Calculated properties

Formula & Space group & System & Method & Remark & Result \\
\hline
niobium(V) oxytriiodide & C2 & electrons in the conduction band & r2SCAN with spin–orbit coupling & The undoped crystal's own electrons and holes change the coefficient by 10 μV/K or more up to 10¹⁸ per cm³ at 600 K and up to 10¹⁹ at 900 K, and the second set's often at heavier doping and lower temperature too. Those values, of which some even have their sign reversed, hang on the gap, and on giving electrons and holes the same relaxation time. r2SCAN usually makes a gap too narrow. HSE06 gives these bands a gap of 1.42 eV & max. power factor/τ (T = 300 K) 8.3 ×10¹⁰ W/(m K² s); max. power factor/τ (T = 600 K) 9.7 ×10¹⁰ W/(m K² s); max. power factor/τ (T = 900 K) 9.8 ×10¹⁰ W/(m K² s) \\
MgAs$_{2}$ & I4$_{1}$22 & holes & r2SCAN with spin–orbit coupling & - & peak relaxation-time-normalized power factor at 300 K with S at least 100 μV K⁻¹ in absolute value 2.7 ×10¹⁰ W/(m K² s); peak relaxation-time-normalized power factor at 600 K with S at least 100 μV K⁻¹ in absolute value 8.5 ×10¹⁰ W/(m K² s) \\
rubidium germanium trichloride & P2$_{1}$/m & electrons in the conduction band & HSE06 with spin–orbit coupling & - & peak relaxation-time-normalized power factor at 300 K with S at least 100 μV K⁻¹ in absolute value 13 ×10¹⁰ W/(m K² s) \\
digallium trisulfide & R$\bar{3}$m & holes & r2SCAN with spin–orbit coupling & The undoped crystal's own electrons and holes change the coefficient by 10 μV/K or more up to 10¹⁹ per cm³ at 600 K and up to 10²⁰ at 900 K, and the second set's often at heavier doping and lower temperature too. Those values, of which some even have their sign reversed, hang on the gap, and on giving electrons and holes the same relaxation time. r2SCAN usually makes a gap too narrow. HSE06 gives these bands a gap of 1.01 eV & max. power factor/τ (T = 300 K) 28 ×10¹⁰ W/(m K² s); max. power factor/τ (T = 600 K) 72 ×10¹⁰ W/(m K² s); max. power factor/τ (T = 900 K) 110 ×10¹⁰ W/(m K² s) \\